Computed values

With PBEsol, we obtain for ordered AlGaS2.5Se0.5 (C2) a minimum optical phonon frequency ω_min at the Γ point (imaginary modes negative) of 87.74 cm^-1.
With PBEsol, we obtain for Si2C3 (C2/m) (uniaxial strain ε = -1% along [100]) a hole effective mass (harmonic mean over directions) of 0.404 m0, a strain energy per atom of 1.324 meV atom⁻¹ and a uniaxial stress (+ tensile, − compressive) of -4.260 GPa.
With MACE-MPA-0 (machine-learned potential), we obtain for NaGeO (I4/mmm) an elastic stiffness constant C11 of 64.50 GPa, an elastic stiffness constant C12 of 8.85 GPa, an elastic stiffness constant C13 of 6.03 GPa, an elastic stiffness constant C33 of 40.82 GPa and an elastic stiffness constant C44 of -0.51 GPa.
Calculations on La2MgN3 (Immm) with PBEsol yield a cell volume per atom of 15.6 Å^3/atom.
With ωB97X, we obtain for C2H8IN (C2/m) a computed band-gap energy of 9.87 eV.
With rev-vdW-DF2, we obtain for 1T-ZrS2 (P-3m1) a Hill shear modulus of 26.07 GPa, a modulus of elasticity (Hill average) of 63.41 GPa, an elastic stiffness constant C11 of 135.0 GPa, an elastic stiffness constant C12 of 26.38 GPa and an elastic stiffness constant C13 of 8.47 GPa.
With MGGAC, we obtain for TaMoCo4Al2 (P4/mmm) (+1.5% biaxial (001) strain at constant perpendicular cell length) a net magnetization of 0.62 μ_B/atom.
Calculations on BeO2 (beryllium peroxide) (Pa-3) with PBEsol yield a conduction-band effective mass of 1.69 m0.